an orthorhombic Ga₃PAsSb(010) slab in Imm2 (4.1 Å thin film) was studied in HSE06, where its calculated electronic band gap equals 1.64 eV.